Calculated properties

Within r²SCAN, Ba1 Fe1 La1 Nb1 O6 (I-4, #82) is found to have a reflectance at 589 nm of 11.98 %, a refractive index at 589 nm of 2.044, an extinction coefficient at 589 nm of 0.151, a refractive index at 193 nm of 2.006 and an extinction coefficient at 193 nm of 1.023.
Within r²SCAN, Fe2 O9 Sr3 Ti1 (P4/mmm, #123) (remark: doubtful: two programs disagree under PBEsol) is found to have a reflectance at 589 nm of 34.13 % and an extinction coefficient at 589 nm of 1.610.
Within PBEsol, CaPdAl6 (P4/mmm) is found to have a reflectance at 589 nm of 61.93 %, a refractive index at 589 nm of 3.799, an extinction coefficient at 589 nm of 4.109, a refractive index at 193 nm of 0.751 and an extinction coefficient at 193 nm of 1.894.
AlW4Mo5 (P4/mmm) was studied in r²SCAN, where its reflectance at 589 nm equals 62.22 % and its refractive index at 193 nm equals 1.199.